Computed values

1. clean silicon (001) 2×1 surface under an equibiaxial in-plane strain of +1.5%, neutral Ge atom on Si's site, 2.44 nm² cell: r2SCAN+rVV10 (remark: this method missed its lab check) segregation energy to the first (top) atomic layer from the 9th (negative = energetically favored) -0.32 eV, E_seg(9→2), negative = favourable -0.01 eV, E_seg, 9th → 3rd layer, between dimer rows (negative if favorable) -0.05 eV, segregation energy from layer 9 to layer 3 (beneath a dimer row), negative if favorable 0.04 eV, segregation energy to the 4th atomic layer from the 9th, between the dimer rows (negative = energetically favored) -0.04 eV, segregation energy from the ninth to the fourth atomic layer (under a dimer row), negative if favourable 0.02 eV
2. bare Mo(110), reaction tBuCOOH → C5H9O* + O* + H* (in which further bonds part too; tBuCOOH = pivalic acid), 1.12 nm² cell: rev-vdW-DF2//r2SCAN+rVV10 (remark: not checked against measurements; other bonds change too) reaction energy with the products still adsorbed, referenced to the separated reactants -4.26 eV
3. rock-salt TiN (Fm-3m, #225), O in an interstitial position (O_i), in the lowest form on its migration path: r²SCAN (remark: not checked against measurements) isotropic elastic dipole (positive for lattice expansion) 21.4 eV
4. the gas-phase dissociative electron attachment e⁻ + MoH2Cl → MoH2⁻ + Cl: B2GP-PLYP-D3(BJ)//ωB97X-D3(BJ) (remark: not checked against measurements) thermodynamic threshold (T = 0 K) 3.04 eV
5. a parallel bilayer of MoSe2 sliding from AbA BcB to AbA CaC stacking, at +1% biaxial strain, sites lettered from the bottom, anions in capitals: optB86b-vdW (remark: not checked against measurements; sensitive to the choice of valence shells) interlayer adhesion energy 24.76 meV/Å², sliding energy barrier 17.61 meV per unit cell, area-normalised energy barrier to interlayer sliding 1.841 meV/Å², maximum shear stress along the interlayer sliding path 485 MPa
6. cubic LuH2, r2SCAN structure: r2SCAN+SOC + Boltzmann transport with a constant mean free path (remark: the same calculation in r2SCAN missed its lab check) 295 K ordinary Hall coeff. (low field, − for electrons, + for holes) 0.139 ×10⁻¹⁰ m³/C
7. gas-phase reaction Ti(CH3)2Cp2 → TiCp2 + C2H6: ωB97M(2)//PBE0-D3(BJ) (remark: not checked against measurements) molar enthalpy of reaction at 298 K 30.3 kJ/mol
8. fluorinated monoclinic HfO2(-111), with 18.3 F per nm², reaction Hf* + 4 F* + CO(g) → Hf vacancy + HfF4(CO)(g) at a top Hf atom (originally bonded to already come out onto the surface, 6.3 Å from its site, and has 6 F), in a rebuilt form of the surface, 1.31 nm² cell: RPBE//r2SCAN+rVV10 (remark: not checked against measurements; the surface has many rebuilt forms, and lower ones may exist; the surface is metastable, as it has a lower form) total reaction energy per atom removed 0.93 eV
9. neutral P atom interacting with a neutral Bi atom in vacuum, lowest electronic state found, head-on collision, by centre-of-mass energy: scalar-relativistic Hartree-Fock (remark: not checked against measurements) classical turning point at 300 eV 0.856 Å, classical turning point at 1000 eV 0.610 Å, classical turning point at 3000 eV 0.4228 Å
10. gas-phase reaction Ru(acac)3 → Ru(acac)2 + acac, acac: acetylacetonato: r2SCAN-D4//PBE0-D3(BJ) (remark: not checked against measurements) DH_298 (bond dissociation enthalpy) 325.0 kJ/mol
11. host-network oxygen near the interface of a-In2O3 covered by a-HfO2, 0.7 Å into the amorphous HfO2 from interface 2, total charge +1, reaction: O-H → H on another O, sought towards the channel's middle: HISS (remark: one path at one site in one model; not checked against measurements) activation energy of the forward reaction 0.84 eV, reverse energy barrier 1.16 eV, EFS − EIS -0.33 eV
12. *CH3C(CH2)(CH3)N → *CH3C(CH3)N + *CH2 on the Si-terminated (10-12) facet of TaSi2: rev-vdW-DF2 (remark: the barrier may be far too high, as the path may not begin at the reactant's lowest pose) C···C distance in the TS, breaking bond 2.19 Å, imaginary frequency of the transition state (magnitude, rigid slab) 447 1/cm, q_ads(TS), net Bader charge -1.90 e, zero-point vibrational energy correction to the forward reaction barrier -0.11 eV
13. 3C-GaP, O at the P position (OP), charge 0, spin 1/2, about C3v symmetry, nucleus: Ga with 3 P at 2.36 Å, with the most spin: PBEsol on HSE06 geometries (remark: the isotropic part lacks core polarization) isotropic hf interaction constant a of ⁶⁹Ga 1204 MHz, axial hyperfine coupling constant b of ⁶⁹Ga (with A∥ = a + 2b) 64.6 MHz
14. amorphous ternary oxide containing indium and zinc in a mole ratio of 5 to 1, In atom (bonded to 6 O; 3.89 Å from the defect) at an O vacancy holding two H (charge 0; as two H on metals; the missing O was bonded to 4 In and 1 Zn; nearest metals Zn at 1.7 Å, In at 2.4 Å, In at 2.6 Å, In at 2.7 Å and In at 2.7 Å): r²SCAN (remark: not checked against measurements; a learned potential made the glass; with the core hole its sign may differ) In 1s XPS binding energy shift (initial-state approximation) referenced to the mean of all In sites in the defect-free film 0.14 eV, In 1s binding energy shift in the initial-state approximation, relative to the same atom without the defect 0.01 eV
15. the gas-phase dissociative ionization e⁻ + TaCl2(NH2) → TaCl(NH2) + Cl⁺ + 2 e⁻: ωB97M-V//ωB97X-D3(BJ) (remark: not checked against measurements; a ground state's spin is unsure; spin-contaminated) thermodynamic threshold (T = 0 K) 17.88 eV
16. α-cristobalite SiO2(101) surface with 4.9 single silanol groups per nm², band of the torsion of OH bonded to Si (mixed with the rock of CH3 bonded to N; the highest in wavenumber of 3 such; one mode per cell) at the reacting site after the step O-H* + SiMe2(NMe2)2 → O-SiMe(NMe2)2* + CH4, 1.6 nm² cell: rev-vdW-DF2 (remark: not checked against measurements; the product may have lower forms) absolute IR intensity A per cell (E-field perpendicular to the surface) 33 km/mol
17. cyclo[C(CH2CH3)CH2CH2CHCH] adsorbed on Ru(10-15): rev-vdW-DF2 d_min(H–Ru), adsorbate H to surface Ru 1.97 Å, d_min(C–Ru), adsorbate C to surface Ru 2.12 Å, longest C-C bond length in the adsorbate 1.55 Å
18. Mg/Ta co-substituted wurtzite GaN with cation-site fractions of 25% Mg and 12.5% Ta, stress-free, one quasi-random Ga30Mg12Ta6N48 cell: LDA (remark: the same calculation in r2SCAN+rVV10 missed its lab check) electronic dielectric constant in the basal plane 5.93, high-frequency relative permittivity ε∞ along c 6.21
19. the reaction TiCpCl3* → Ti(cyclo[CCHCHCHCH])Cl3* + H* on Al-terminated γ-TiAl(110): rev-vdW-DF2 C–H distance in the transition state, breaking bond 1.50 Å, imaginary frequency of the transition state (magnitude, rigid slab) 921 1/cm, q_ads(TS), net Bader charge -1.98 e, zero-point vibrational energy correction to the forward reaction barrier -0.22 eV
20. neutral Cr atom interacting with a neutral Ni atom in vacuum, lowest electronic state found, spin-unrestricted: scalar-relativistic MP2 (remark: less sure, as one determinant describes the pair poorly; unlike r2SCAN's) twice the total spin projection (2S_z) at 1.3 Å 2, twice the total spin projection (2S_z) at 1.6 Å 2
21. amorphous ternary oxide containing indium and gallium in a mole ratio of 1 to 2, O atom (bonded to 1 In and 2 Ga; 3.91 Å from the defect) at interstitial H (charge -1; as H on metal; nearest metals Ga at 1.5 Å, Ga at 2.2 Å, Ga at 2.8 Å, Ga at 3.1 Å and Ga at 3.7 Å): r²SCAN (remark: such values missed their lab check; a learned potential made the glass; usually not the lowest form at this charge; includes a lasting rearrangement of the glass) NQCC C_Q for ¹⁷O 4.65 MHz, electric-field-gradient (EFG) asymmetry η 0.28
22. the gas-phase reaction Ru(chd)(CO)2 + Si(OH)(OSiH3)3 → RuH(OSi(OSiH3)3)(chd)(CO)2, second reactant: a molecular model of a lone silanol; surface modeled: silica; chd: 1,3-cyclohexadiene: ωB97M-V//ωB97X-D3(BJ) (remark: not checked against measurements; the path may end in a higher isomer of the product) enthalpy change from reactants to products at 298 K -49.6 kJ/mol, ΔGr at 1 bar and 100 °C 34.9 kJ/mol, ΔGr at 1 bar and 200 °C 58.1 kJ/mol, ΔGr at 1 bar and 300 °C 81.3 kJ/mol, ΔGr at 1 bar and 400 °C 104.3 kJ/mol
23. hydrogen-terminated silicon (100)-(2×1) with one hydrogen atom at each end of every dimer, band of the bend of SiH bonded to three Si (10 modes per cell) at the reacting site before the step Si-H* + MoCl5 → Si-MoCl4* + HCl, 1.2 nm² cell: r2SCAN+rVV10 intensity-weighted average harmonic wavenumber 621 1/cm, ν̃_harm with H replaced by ²H 459 1/cm
24. acid–base equilibrium C4H6NO4⁻ ⇌ H⁺ + C4H5NO4²⁻ in aqueous medium, ligand, in any protonation state: L-aspartate: PBE0-D3(BJ)/SMD//B3LYP-D4 with no outer waters and a literature proton hydration energy (remark: the same calculation in ωB97M-V/SMD missed its lab check; the method's mean absolute error on like measurements is 3.8 log units) pK_a at 25 °C 14.9
25. an isolated pair of neutral O and Lu atoms, lowest electronic state found, classical scattering by the repulsive part of the potential, by centre-of-mass energy: scalar-relativistic r2SCAN (remark: not checked against measurements) diffusion cross section at 100 eV 2.67 Å², diffusion cross section at 300 eV 1.69 Å², diffusion cross section at 1000 eV 0.892 Å², diffusion cross section at 3000 eV 0.435 Å²
26. a 2-atom Ag cluster on monolayer h-BN, unreacted with the surface: r2SCAN+rVV10 (remark: this method missed its lab check) energy of the heaped or upright form less the flat-lying form -0.13 eV
27. bixbyite In2O3 (Ia-3, #206), O self-interstitial (O_i), charge +1, spin 1/2, about C1 symmetry, nucleus: In with 5 O at 2.07 to 2.20 Å, 2.92 Å from the atom with the most spin: PBEsol on HSE06 geometries ¹¹⁵In nuclear quadrupole coupling constant -129 MHz, Voronoi spin population of the atom 0.003 electrons
28. electron-impact ion-pair formation from gas-phase CH2(SiH3)2 yielding rearranged CH2SiH3⁺ and the SiH3⁻ anion, parent molecule: 1,3-disilapropane: r2SCAN-D4//ωB97X-D3(BJ) (remark: not checked against measurements) thermodynamic threshold (T = 0 K) 9.29 eV
29. a-Si2N2O (NH2: 1.7 nm⁻², OH: 3.4 nm⁻², NH: 3.4 nm⁻²), reaction AsH3 → AsH2* + H* (with the H going to the surface's N or O, opening one of the surface's Si-N bonds), 1.18 nm² cell: r2SCAN+rVV10 (remark: not checked against measurements; its edge-sharing tetrahedra may be unusually reactive; one patch of a glass that a learned potential made; the slab has a lower form) adsorbed-product state energy with respect to the isolated reactants (with annealing of the surface) -0.14 eV
30. IrHF5···SiHCl2F product complex formed by gas-phase ligand exchange between IrF6 and SiH2Cl2, quartet: ωB97M-V//ωB97X-D3(BJ) (remark: not checked against measurements; strong spin-orbit coupling is left out) H_rel (298 K, separated reactants as zero) -168.6 kJ/mol
31. amorphous InGaZnO4 of low density (5.53 g/cm³), Zn atom (bonded to 5 O at 1.95 to 2.30 Å), defect-free, quenched sample 7: r²SCAN (remark: such values missed their lab check; a learned potential made the glass) QCC C_Q for Zn-67 24.7 MHz, electric-field-gradient (EFG) asymmetry η 0.29
32. gaseous GaBr2I⁺, doublet, cation of: dibromoiodogallium: ωB97X-D3(BJ) ω_1 (harmonic, 6 modes in ascending order) 58 1/cm, ω_2 (harmonic, 6 modes in ascending order) 88 1/cm, ω_3 (harmonic, 6 modes in ascending order) 92 1/cm, ω_4 (harmonic, 6 modes in ascending order) 190 1/cm, ω_5 (harmonic, 6 modes in ascending order) 261 1/cm, ω_6 (harmonic, 6 modes in ascending order) 428 1/cm